Simulation summary

- AlAu (P$\bar{6}$m2, #187), indium replacing aluminum ($\mathrm{In_{Al}}$), 3.7% In: DFT (r2SCAN) N(E) within ~0.4 eV of E$_{F}$ 0.286 states/eV per atom
- Al$_{9}$Mo$_{3}$Ti$_{4}$ (P4/mmm, #123): DFT (r2SCAN) N(E) within ~0.4 eV of E$_{F}$ 0.595 states/eV per atom
- Mn$_{8}$Ni$_{7}$Hf (I4/mmm, #139), close pair: DFT (r2SCAN) N(E) within ~0.4 eV of E$_{F}$ 0.466 states/eV per atom, spin polarization around the Fermi energy -24.64 %, total magnetic moment per cell 70.53 Bohr magnetons, maximum local spin moment 3.881 Bohr magnetons, binding energy E$_{b}$ of the defect pair (negative for attraction) -0.467 eV
- W$_{3}$TaS$_{4}$Se$_{4}$ (Pm, #6), bismuth replacing tungsten ($\mathrm{Bi_{W}}$) (site 3 of 3), 1 in 6: r2SCAN+rVV10 N(E) within ~0.4 eV of E$_{F}$ 0.382 states/eV per atom
- AuYSi (P6$_{3}$/mmc, #194): r2SCAN+SOC N(E) within ~0.4 eV of E$_{F}$ 0.401 states/eV per atom
- AgRhMg$_{5}$ (P4/mmm, #123), neutral rhodium monovacancy ($\mathrm{V_{Rh}}$), 28-atom cell: DFT (r2SCAN) N(E) within ~0.4 eV of E$_{F}$ 0.405 states/eV per atom
- NiZnAs (F-43m), neutral As-on-Ni antisite, 24-atom cell: mBEEF N(E) within ~0.4 eV of E$_{F}$ 0.336 states/eV per atom
- Sn$_{4}$Au$_{3}$Sr$_{2}$Ge (P$\bar{4}$m2, #115), neutral germanium-on-gold antisite defect ($\mathrm{Ge_{Au}}$) (5-fold site), 30-atom cell: DFT (r2SCAN) N(E) within ~0.4 eV of E$_{F}$ 0.322 states/eV per atom
- Rh$_{2}$CaP$_{2}$ (I4/mmm, #139), arsenic replacing phosphorus ($\mathrm{As_{P}}$), 25% As: DFT (PBEsol) N(E) within ~0.4 eV of E$_{F}$ 0.553 states/eV per atom
- MoW$_{6}$Nb (Cmmm, #65), hafnium replacing tungsten ($\mathrm{Hf_{W}}$) (site 2 of 3), 1 in 24: optB88-vdW N(E) within ~0.4 eV of E$_{F}$ 0.451 states/eV per atom
- In$_{2}$Ni$_{12}$VNb (I4/mmm, #139): WC N(E) within ~0.4 eV of E$_{F}$ 0.589 states/eV per atom
- purple plague (AuAl2) (Fm-3m): optB88-vdW N(E) within ~0.4 eV of E$_{F}$ 0.305 states/eV per atom
- InSc$_{6}$S$_{4}$ (P2$_{1}$/m, #11), neutral indium-on-sulfur antisite defect ($\mathrm{In_{S}}$) (site 2 of 2), 44-atom cell: DFT (PBEsol) N(E) within ~0.4 eV of E$_{F}$ 0.553 states/eV per atom
- TiTa$_{2}$C$_{3}$ (Pmmm, #47): DFT (r2SCAN) N(E) within ~0.4 eV of E$_{F}$ 0.301 states/eV per atom
- Ag$_{3}$Au$_{2}$Y$_{3}$ (P31m, #157), neutral carbon interstitial ($\mathrm{C_{i}}$), 24-atom cell: DFT (PBEsol) N(E) within ~0.4 eV of E$_{F}$ 0.550 states/eV per atom
- Al$_{4}$NiRh$_{2}$Ru (P4mm, #99), neutral aluminum monovacancy ($\mathrm{V_{Al}}$) (next to 6 Al, 4 Rh and 4 Ru), 32-atom cell: r2SCAN-L N(E) within ~0.4 eV of E$_{F}$ 0.420 states/eV per atom